First-principles data

Task: estimate the HSE result for the point defect As_{Si} (site 1 of 3) in monoclinic Ti4Si3Ge (P2/m, #10) (16.7% As doping).
Answer: density of states within about 0.4 eV of the Fermi level 0.379 states/eV per atom

Q: What does r²SCAN give for the point defect Nb_{Ti} (site 1 of 3) in tetragonal Ti5RuFe4 (P4/mmm, #123) (site fraction 1/20) (remark: doubtful)?
A: The density of states within about 0.4 eV of the Fermi level is 0.441 states/eV per atom.

Task: estimate the GGA-PBEsol result for the point defect Zr_{La} in cubic LaScAl4 (F-43m, #216) (25% Zr doping).
Answer: density of states within about 0.4 eV of the Fermi level 0.581 states/eV per atom

Q: What does r2SCAN-L give for Zr substituting for Ta in TaNbW2 (F-43m) (12.5% Zr)?
A: The density of states within about 0.4 eV of the Fermi level is 0.786 states/eV per atom.

Task: estimate the DFT-LDA result for the point defect Te_{S} (4-fold site) in rhombohedral Zr5S8 (R-3m, #166) (site fraction 1/32) (remark: doubtful: the cells may differ in a second way, such as a distortion that only some of them made, so their differences needn't come from the stated change).
Answer: density of states within about 0.4 eV of the Fermi level 0.406 states/eV per atom

Q: What does HSE give for In2CuMnS4 (I-42m)?
A: The density of states within about 0.4 eV of the Fermi level is 0.279 states/eV per atom, the spin polarisation near the Fermi level is -52.90 % and the largest spin moment on one atom is 4.225 μB.

Task: estimate the GGA-PBEsol result for the point defect Pt_{V} in L12 VCo3 (site fraction 1/8).
Answer: density of states within about 0.4 eV of the Fermi level 1.208 states/eV per atom

Q: What does MS-B86bl give for Cd substituting for Pd in PdTe2 (P-3m1) (5.56% Cd)?
A: The density of states within about 0.4 eV of the Fermi level is 0.485 states/eV per atom.

Task: estimate the GGA-PBEsol result for the point defect V_{S}[0] in a sheet of Ta2CS2 (35-atom supercell).
Answer: density of states within about 0.4 eV of the Fermi level 0.265 states/eV per atom

Q: What does r²SCAN give for a neutral Ag-on-Mo antisite in MoPt2Ag (P4/mmm) (32-atom cell)?
A: The density of states within about 0.4 eV of the Fermi level is 0.613 states/eV per atom.

Task: estimate the HSE result for the point defect As_{Si} in orthorhombic MoIrSi (Pnma, #62) (site fraction 1/8) (remark: doubtful: the cell isn't fully relaxed).
Answer: density of states within about 0.4 eV of the Fermi level 0.492 states/eV per atom

Q: What does r2SCAN+SOC give for MgLaSn (Fmmm)?
A: The density of states within about 0.4 eV of the Fermi level is 0.443 states/eV per atom.

Task: estimate the r²SCAN result for orthorhombic Sc3FeRu2Si3 (Amm2, #38).
Answer: density of states within about 0.4 eV of the Fermi level 0.425 states/eV per atom, spin polarisation near the Fermi level -22.56 % and largest spin moment on one atom 1.402 μB

Task: estimate the SG4 result for the point defect V_{Ag}[0] (next to 5 Ag, 2 Al and 5 Cu) in monoclinic Ag5Cu6Al (Cm, #8) (36-atom supercell).
Answer: density of states within about 0.4 eV of the Fermi level 0.292 states/eV per atom

Task: estimate the BLYP result for a neutral Ge vacancy in La4Ge3 (I-43d) (28-atom cell) (remark: doubtful).
Answer: density of states within about 0.4 eV of the Fermi level 0.798 states/eV per atom

Task: estimate the GGA-PBEsol result for Ga substituting for Al in Zr3Ta2AlC2 (P3m1) (1 in 4).
Answer: density of states within about 0.4 eV of the Fermi level 0.632 states/eV per atom

Task: estimate the mBEEF result for the point defect B_{i}[0] in tetragonal Ti2W (I4/mmm, #139) (27-atom supercell).
Answer: density of states within about 0.4 eV of the Fermi level 1.275 states/eV per atom

Q: What does GGA-PBEsol give for CaLa3Te4 (Cmmm)?
A: The density of states within about 0.4 eV of the Fermi level is 0.605 states/eV per atom.

Task: estimate the r2SCAN+SOC result for the point defect W_{Mo} in triclinic V2MoSe6 (P-1, #2) (site fraction 1/4).
Answer: density of states within about 0.4 eV of the Fermi level 0.404 states/eV per atom

Q: What does GGA-PBEsol give for the point defect V_{Ge}[0] (site 2 of 2) in trigonal Y2Ge (P31m, #157) (27-atom supercell)?
A: The density of states within about 0.4 eV of the Fermi level is 1.293 states/eV per atom.

Q: What does HSE give for tetragonal TiNbNi2Si4 (P4mm, #99)?
A: The density of states within about 0.4 eV of the Fermi level is 0.492 states/eV per atom.

Task: estimate the v2-sregTM result for the point defect Cd_{Zn} in hexagonal Zr5ZnSb3 (P6_3/mcm, #193) (site fraction 1/4).
Answer: density of states within about 0.4 eV of the Fermi level 0.528 states/eV per atom

Task: estimate the GGA-PBEsol result for the point defect Nb_{Ru}[0] (4-fold site) in tetragonal Nb3Ru5B2 (P4/mbm, #127) (40-atom supercell).
Answer: density of states within about 0.4 eV of the Fermi level 0.378 states/eV per atom

Task: estimate the GGA-PBEsol result for the point defect Ta_{Se}[0] in monoclinic TaNb4Se2S2 (C2/m, #12) (27-atom supercell).
Answer: density of states within about 0.4 eV of the Fermi level 0.551 states/eV per atom